First-principles data

a-InGaZnO4 (low density, 5.53 g/cc), O atom (bonded to 1 In and 2 Ga; 3.36 Å from the defect) at interstitial H (charge -1; as H on metal; nearest metals Ga at 1.7 Å, Ga at 2.0 Å, Zn at 2.9 Å, Ga at 2.9 Å and Ga at 3.4 Å) | LAK on r2SCAN geometries (remark: such values missed their lab check; a learned potential made the glass; usually not the lowest form at this charge; includes a lasting rearrangement of the glass) | quadrupole coupling C_Q of ¹⁷O: 4.37 MHz
amorphous SiO2 with 4.1 OH groups/nm², Cl atom (in Cl3Ta; bonded to Ta; accepting an H bond from O; Cl-Ta 2.37 Å) of the adsorbed product of the step O-H* + O-TaCl4* → (O)2TaCl3* + HCl (earlier: TaCl5 binds at O-H and loses Cl as HCl), θ = 0.69 nm⁻² | r2SCAN ΔSCF on r2SCAN+rVV10 geometries (remark: its lab check passed, but had no case like this; one small patch, and a learned potential made the glass; the surface is metastable, as it has a lower form; the product may have lower forms) | core-level Cl 2p3/2 binding energy (from the vacuum level of the adsorbate-free surface, calibrated to one measured line): 204.86 eV